Calculated properties

gaseous AsFBr2⁻, doublet, anion of: dibromofluoroarsine by ωB97X-D3(BJ) → As–F distance 1.752 Å, r(As-Br) (center to ligand) 2.597 Å, angle Br-As-Br 178 °, Br–As–F valence angle 89 °